| Compound | Case | Method | ΔE_mix vs. isostructural 2D Hf3S5Se and 2D Hf3S5Te [meV/atom] |
|---|---|---|---|
| Hf6S10TeSe | sheet | GGA-PBE | -0.255 |